Calculated properties

According to RPBE-D3//r2SCAN+rVV10, SiMe3(NHSiMe3) adsorbed on fluorinated rutile TiO2(110), with 5.2 terminal F and 5.2 bridging F per nm² (coverage 0.87 per nm², reacted: Si2C6H19NF (with F from the surface, unbound), 1 Si-C bond opened and 1 C-N bond formed) (remark: not checked against measurements; electrons probably enter the slab's conduction band, so it's sensitive to the cell and method; depends on the slab's thickness; the surface is metastable, as it has a lower form; other products may be lower) has a reactive adsorption energy E$_{ads}$ vs. gas-phase adsorbate (more negative = stronger binding) of -2.26 eV.